DFT results

Q: What does r2SCAN give for TaW2MoTcO15 (space group R3c)?
A: The magnetic moment is 0.00 μB/atom.

Q: What does r²SCAN+D4 give for BiTe2 (space group C2/m)?
A: The magnetic moment is 0.00 μB/atom.

Q: What does r2SCAN give for Mo36Se43 (space group P3)?
A: The magnetic moment is 0.00 μB/atom.

Q: What does r²SCANh give for BiRhTi4Sn14O40 (space group P1)?
A: The magnetic moment is 0.00 μB/atom.